First-principles data

clean (010)-oriented NiSi surface (Pnma convention, b shorter than a and c), O atom (bonded to Ru, and to Ni of the surface) of intact adsorbed RuO4, adsorbed at a surface density of 0.89 × 10¹⁴ per cm²; PBEsol ΔSCF on r2SCAN+rVV10 geometries (remark: not checked against measurements; the thin slab distorts; the surface is metastable, as it has a lower form; partly dissociated, with a bond stretched by over 18%; at best metastable, as a reacted form is lower); O 1s binding energy plus the adsorbate-free surface's work function minus the 1s binding energy of O bonded to Ru in gaseous RuO4 -5.19 eV
amorphous 1:2:1 indium-gallium-zinc oxide, O atom (neighbours Zn at 1.93 Å (which has 4 O), Ga at 1.96 Å (4 O), In at 2.14 Å (5 O), In at 2.58 Å (6 O); 2.04 Å from the defect) at an O vacancy holding one H (charge -1; as H on metal; the missing O was bonded to 1 In, 2 Ga and 1 Zn; nearest metals Ga at 1.8 Å, In at 2.0 Å, In at 2.2 Å, Zn at 2.5 Å and In at 3.2 Å); HSE06 ΔSCF on r2SCAN geometries (remark: not checked against measurements; a learned potential made the glass; the structure isn't a minimum in HSE06; metals trap two of the electrons, and in HSE06 such forms are almost never as stable as charge +1; without the cell's charged background, about 0.2 eV higher per unit of positive charge); E_B(O 1s) − ⟨E_B(O 1s, defect-free film)⟩ -1.02 eV
amorphous Al2O3 on amorphous Si3N4, O atom (bonded to 3 Al at 1.77 to 1.89 Å; 4.1 Å into the amorphous Al2O3 from the interface) in a stack; PBEsol ΔSCF on HSE06 geometries (remark: atoms' shifts narrowly missed their lab check; one small model of the interface); O 1s core-level shift with respect to the mean binding energy in the a-Al2O3 interior 0.07 eV; initial-state component of the oxygen 1s chemical shift from the mean peak position inside the amorphous Al2O3 0.04 eV; final-state term of ΔE_B(O 1s) relative to the mean line inside the a-Al2O3 0.03 eV
a-InGaZnO4, O atom (neighbours Zn at 2.06 Å (which has 4 O), In at 2.11 Å (5 O), In at 2.15 Å (5 O), In at 2.24 Å (6 O); 2.32 Å from the defect) at an O vacancy (charge +2; the missing O was bonded to 2 In, 1 Ga and 1 Zn; nearest metals In at 2.3 Å, In at 2.3 Å, Zn at 2.5 Å, Ga at 2.9 Å and Ga at 3.2 Å); r2SCAN ΔSCF (remark: not checked against measurements; a learned potential made the glass; without the cell's charged background, about 0.2 eV higher per unit of positive charge); E_B(O 1s) − ⟨E_B(O 1s, defect-free film)⟩ 0.81 eV
clean (100) surface of silicon with p(2×2) ordering of buckled dimers, O atom (in C6H15O3Si; bonded to C and Si; one of 2 alike) of reacted Si(OEt)4 (split into C6H15O3Si (on Si) and C2H5O (on Si)), adsorbed at a surface density of 0.85 × 10¹⁴ per cm²; PBEsol ΔSCF on r2SCAN+rVV10 geometries (remark: not checked against measurements; other products may be lower); binding-energy shift ΔE_b of the O 1s photoelectron line from that of O bound to C and Si in gaseous tetraethyl orthosilicate (TEOS) 0.16 eV
TiN(001)/monoclinic ZrO2(010)/TiN(001) capacitor with excess oxygen (5.5 atoms/nm²), O atom (bonded to 3 Zr at 2.08 to 2.16 Å; 4.2 Å into the monoclinic ZrO2(010) from the electrode's outer plane) in a stack; r2SCAN ΔSCF (remark: atoms' shifts narrowly missed their lab check; one small model of the interface; the shift's zero is unsure by a few tenths of an eV); oxygen 1s binding energy minus its average over the monoclinic ZrO2(010) region 3 to 5.5 Å away from the metal -0.32 eV
monoclinic HfO2 [P21/c], Rh on Hf's site, charge -3, atom: O with 2 Hf at 2.01 to 2.10 Å and 1 Rh at 2.10 Å, 2.1 Å from the defect; HSE06 ΔSCF on r2SCAN geometries (remark: such values missed their lab check); O 1s BE shift referenced to the same crystallographic site in the pristine host -1.01 eV; ΔE_B(O 1s) relative to the perfect-crystal O site average -1.27 eV
clean CoSi2(111) with the surface stacking sequence Si/Co/Si, O atom (in OH; bonded to H, and to Si and Co of the surface; donating an H bond to O) of reacted H2O2 (split into OH (on Si) and OH (on Co and Si)), adsorbed at a surface density of 0.91 × 10¹⁴ per cm²; r2SCAN ΔSCF on r2SCAN+rVV10 geometries (remark: not checked against measurements; other products may be lower); ΔE_B(O 1s) relative to H2O2(g) (O bound to H and O) after adding Φ of the adsorbate-free surface -3.87 eV; initial-state part of the O 1s shift (relative to O bonded to H and O in gaseous H2O2, after adding the adsorbate-free surface's work function) 0.20 eV; final-state (screening) part of the O 1s shift (relative to O bonded to H and O in gaseous H2O2, after adding the adsorbate-free surface's work function) -4.07 eV
amorphous ZrO2 on amorphous Al2O3, O atom (bonded to 1 Al at 1.86 Å and 2 Zr at 2.05 to 2.13 Å; 2.9 Å from the defect's centre; 1.6 Å into the amorphous ZrO2 from the interface) at an O vacancy (charge +1; spin moment 1 μB; 3.1 Å into the amorphous ZrO2 from the interface) in a stack; r2SCAN ΔSCF on HSE06 geometries (remark: atoms' shifts narrowly missed their lab check; one small model of the interface; the mean of any spin-split line; includes a wider rearrangement of the stack); O 1s core-electron binding energy shift (ΔCEBE), zeroed at the interior average of the amorphous ZrO2 film without the defect 0.96 eV
ordered Hf0.5Zr0.5O2 [Pc], aluminum-carbon pair (Al_{Zr}–C_{O}), polar orthorhombic phase, Hf and Zr in alternate (001) planes, charge +3, on the O site with 2 Zr at 2.04 to 2.16 Å and 1 Hf at 2.13 Å, atom: O with 1 C at 1.29 Å, 1 Zr at 2.17 Å and 1 Hf at 2.46 Å, 1.3 Å from the defect; HSE06 ΔSCF on r2SCAN geometries (remark: such values missed their lab check); O 1s BE shift referenced to the same crystallographic site in the pristine host 3.32 eV; ΔE_B(O 1s) relative to the perfect-crystal O site average 3.08 eV
non-crystalline In-Zn oxide of metal composition In:Zn = 1:1, hydroxyl's O at interstitial H (charge -1; with two electrons trapped on metals); HSE06 ΔSCF on r2SCAN geometries (remark: a learned potential made the glass; without the cell's charged background, about 0.2 eV higher per unit of positive charge; most sites may ionize in a larger cell; some sites aren't minima in HSE06; most sites include a lasting rearrangement of the glass; most sites are probably less stable than at charge +1); O 1s BE shift vs. the defect-free film's O mean (average of 16 sites) 1.05 eV; lowest O 1s core-level shift among 16 sites, relative to the mean O 1s binding energy of the defect-free film 0.04 eV; highest O 1s core-level shift among 16 sites, relative to the mean O 1s binding energy of the defect-free film 1.79 eV; O 1s XPS binding energy shift from the oxygen average of the defect-free film, mean of the 6 sites coordinated to 2 In and 1 Zn 1.00 eV; O 1s XPS binding-energy shift from the element's average in the defect-free film (mean over the 5 sites 3-fold coordinated by In) 1.38 eV
SiO2 on 4H-SiC(0001) and (000-1) (model 3), O atom (bonded to 2 Si at 1.65 to 1.67 Å with an angle of 136°; 1.0 Å into the amorphous SiO2 from the interface at the Si face (0001) of 4H-SiC) in a stack; PBEsol ΔSCF on HSE06 geometries (remark: atoms' shifts narrowly missed their lab check; one small model of the interface); O 1s core-level shift with respect to the mean binding energy in the a-SiO2 interior -0.79 eV; initial-state component of the oxygen 1s chemical shift from the mean peak position inside the amorphous SiO2 0.00 eV; final-state term of ΔE_B(O 1s) relative to the mean line inside the a-SiO2 -0.79 eV